Calculated properties

MS0 run on tetragonal BMg₃N₃ [P4/mmm, tetragonal] finished: calculated band gap = 0.70 eV